DFT results

Calculations on Sc4PTe2Se (space group P2/m) with r2SCAN yield a reflectivity at 450 nm of 26 %, a reflectivity at 550 nm of 29 %, a reflectivity at 633 nm of 34 % and a reflectivity at 650 nm of 34 %.
With r²SCAN+rVV10, we obtain for Li2YPuTe4 (space group P2/m) a largest sphere-integrated spin magnetic moment of 4.95 Bohr magnetons.
With r2SCAN, we obtain for Zn4As2Se (space group Cmcm) a ⟨V_Bader⟩(Zn) of 15.9 Å3, a ⟨V_Bader⟩(As) of 27.4 Å3 and a ⟨V_Bader⟩(Se) of 29.5 Å3.
With r2SCAN, we obtain for ZnFeY3 (space group C2/m) an Y 4d partial density of states at the Fermi level per eV per Y atom of 0.80, a Fe 3d partial density of states at the Fermi level per eV per Fe atom of 0.47 and a Zn 3d partial density of states at the Fermi level per eV per Zn atom of 0.011.